r²SCAN run on Li4Mg4Pt2Au2In3Al (Cmm2, orthorhombic) finished: bulk elastic modulus = 83 GPa
r²SCAN run on Lu2UO6 (C2/c, monoclinic) finished: bulk elastic modulus = 150 GPa
r2SCAN+rVV10 run on Si2TeS (P1) finished: bulk elastic modulus = 27 GPa
r2SCAN+U run on Co3Mn7O11 (P1, triclinic) finished: bulk elastic modulus = 128 GPa
r2SCAN+rVV10 run on Zn3BeSe4 (I-42m) finished: bulk elastic modulus = 71 GPa
r²SCAN run on AgIr3O8 (P2) finished: bulk elastic modulus = 198 GPa
r2SCAN+rVV10 run on Ga9As8N (P1) finished: bulk elastic modulus = 81 GPa
GGA-PBEsol run on Hf2Ir4InSn (P4/mmm, tetragonal) finished: bulk elastic modulus = 227 GPa
r2SCAN+U run on PtHfTiO6 (P312, trigonal) finished: bulk elastic modulus = 232 GPa
GGA-PBEsol run on YOs2Ge2 (I4/mmm, tetragonal) finished: bulk elastic modulus = 165 GPa
r²SCAN run on rocksalt lithium chloride (Fm-3m, cubic) finished: bulk elastic modulus = 35 GPa [experimental value: bulk modulus = 31.68 GPa (rock salt, 295 K, adiabatic, ultrasonic pulse)]
r²SCAN run on Mn3ScO6 (Ibca, orthorhombic) finished: bulk elastic modulus = 177 GPa
r2SCAN+U run on Ga2AlV3O12 (C2/m, monoclinic) finished: bulk elastic modulus = 167 GPa
r2SCAN+rVV10 run on AcAs (Fm-3m, cubic) finished: bulk elastic modulus = 66 GPa
r²SCAN run on LiZn2InS4 (I-42m, tetragonal) finished: bulk elastic modulus = 58 GPa
r2SCAN+rVV10 run on ZnHfO3 (R-3c, rhombohedral) finished: bulk elastic modulus = 208 GPa